Simulation summary

Pb₃Sn₃S₄Se₂ [P1̄], point defect Ga_Sn (next to 3 S and 3 Se), 1-in-9 replacement
functional: HSE06
computed energy of the lowest unoccupied state relative to the highest occupied state: 0.000 eV

ScZrBi [I4/mmm]
functional: HSEsol
D(E) averaged from about 0.4 eV below to about 0.4 eV above EF: 0.740 states/eV per atom